- CePt2Al2 [P4/nmm]: r²SCAN DOS at the Fermi level 0.78 per eV per atom
- NbCo5Ga4 [P4/mmm]: r²SCAN DOS at the Fermi level 0.32 per eV per atom
- CaLaPd5Ge2 [P4/mmm]: r²SCAN DOS at the Fermi level 0.40 per eV per atom
- CoNi2 [I4/mmm]: r²SCAN DOS at the Fermi level 0.76 per eV per atom
- SrAl8 [I4/mmm]: r²SCAN DOS at the Fermi level 0.37 per eV per atom
- Pd9Au2Sb [P4/mmm]: r²SCAN DOS at the Fermi level 0.75 per eV per atom
- RhPtIn [P63/mmc]: r²SCAN DOS at the Fermi level 0.65 per eV per atom
- Hf5Mn4In [P4/mmm]: r²SCAN DOS at the Fermi level 0.67 per eV per atom
- WCoRu2 [P4/mmm]: r²SCAN DOS at the Fermi level 0.76 per eV per atom
- BaSrAuAl [R3m]: r2SCAN+rVV10 DOS at the Fermi level 0.76 per eV per atom
- Sr2YZrO6 [P21/c]: r²SCAN DOS at the Fermi level 0.66 per eV per atom
- Ba2Pt4ZnAs3 [P-4m2]: r²SCAN DOS at the Fermi level 0.47 per eV per atom
- Ca2CuZn5 [Cmcm]: r²SCAN DOS at the Fermi level 0.44 per eV per atom
- Sc8CN3 [R-3m]: r²SCAN DOS at the Fermi level 0.59 per eV per atom
- Na2PaTi2S6 [C2/m]: r²SCAN DOS at the Fermi level 0.22 per eV per atom
- Ni21Sb2P6 [Fm-3m]: r²SCAN DOS at the Fermi level 0.52 per eV per atom
- La2Cu7Al3 [P2/m]: r²SCAN DOS at the Fermi level 0.45 per eV per atom
- Ta2CSe2 [P-3m1]: r2SCAN+rVV10 DOS at the Fermi level 0.16 per eV per atom
- Ca2LaAg3 [P4/mmm]: r²SCAN DOS at the Fermi level 0.83 per eV per atom
- MgAg6Ge [P4/mmm]: r²SCAN DOS at the Fermi level 0.32 per eV per atom
- Ta2Pt9Ag [P4/mmm]: r²SCAN DOS at the Fermi level 0.41 per eV per atom
- Ta5W4Fe [P4/mmm]: r²SCAN DOS at the Fermi level 0.58 per eV per atom
- MnAm2SbO7 [Imma]: r2SCAN+U DOS at the Fermi level 0.39 per eV per atom
- Ti3AuC [P21/m]: r²SCAN DOS at the Fermi level 0.60 per eV per atom
- RhZnAl3 [P21/c]: r²SCAN DOS at the Fermi level 0.022 per eV per atom
- CePtAl2 [Cmcm]: r²SCAN DOS at the Fermi level 0.59 per eV per atom
- V5Te8 [C2/m]: r2SCAN+rVV10 DOS at the Fermi level 0.39 per eV per atom
- YbAgAuSi2 [I-4m2]: r²SCAN DOS at the Fermi level 0.42 per eV per atom
- ScNiBN [P4/nmm]: r²SCAN DOS at the Fermi level 0.36 per eV per atom
- rocksalt ThGe: r²SCAN DOS at the Fermi level 0.24 per eV per atom
- NiPdTe3 [Pm]: r²SCAN DOS at the Fermi level 0.48 per eV per atom
- Pd8GaAl2 [Immm]: r²SCAN DOS at the Fermi level 0.30 per eV per atom